DFT results

SbNO (space group No. 24) | SevenNet-l3i5 (machine-learned potential) | bulk modulus: 22 GPa
Mg$_{3}$CrO$_{6}$ (space group No. 146), using the Mg$_{3}$MoO$_{6}$ cell parameters | MACE-MPA-0 (machine-learned potential) | bulk modulus: 102 GPa
Hf$_{2}$Co$_{2}$Cu (space group No. 127), using the Hf$_{2}$Co$_{2}$Au cell parameters | PBEsol | bulk modulus: 138 GPa
Pd$_{3}$Au$_{2}$Ga$_{2}$ (space group No. 12) | PBEsol | bulk modulus: 142 GPa
Pb$_{2}$CdSnTe$_{4}$ (space group No. 2) | PET-OMat-S (machine-learned potential) | bulk modulus: 39 GPa
HgS (space group No. 160), using the CdS cell parameters | Stillinger-Weber (force field) | bulk modulus: 71 GPa; vs experiment: unstrained HgS (α (cinnabar), P3121): bulk modulus = 19.4 GPa (298 K)
HfTiCu (space group No. 65) | r2SCAN | bulk modulus: 128 GPa
Au$_{4}$In$_{3}$Sb (space group No. 65) | PET-OMat-S (machine-learned potential) | bulk modulus: 68 GPa
BiSb$_{3}$P$_{4}$Se$_{4}$ (space group No. 1) | r2SCAN+D3(BJ) | bulk modulus: 19 GPa
BSeS (space group No. 2) | HSE06+D3 | bulk modulus: 10 GPa
Fe$_{2}$Pd$_{8}$Pt (space group No. 12) | EAM (force field) | bulk modulus: 193 GPa
CaTl$_{2}$I$_{4}$ (space group No. 12) | PBEsol | bulk modulus: 12 GPa